Calculated properties

Task: estimate the PBEsol result for MgLaIrGe2 (space group #119).
Answer: density of states within about 0.2 eV of the Fermi level 0.471 states/eV per atom, shear modulus (Hill average) 59.53 GPa, Young's modulus (Hill average) 151.3 GPa, elastic constant C11 165.6 GPa, elastic constant C12 79.53 GPa and elastic constant C13 78.39 GPa

Q: What does LDA give for a (111) film of CoPt3 (about 11 Å thick, with Zn for the outermost Co)?
A: The magnetic moment is 0.39 μB/atom.

Task: estimate the PBEsol result for substitutional Al on the Si site (AlSi) (site 5 of 5) in Si5C7 (space group #6) (1 in every 20 substituted).
Answer: calculated widest gap near the Fermi level 0.225 eV and calculated gap between filled and empty levels 0.000 eV

Q: What does r2SCAN give for Mg2SbAsTe4Br2 (space group Cm)?
A: The energy of mixing from MgSbTe2Br and MgAsTe2Br in the C2/m structure is 2.145 meV/atom.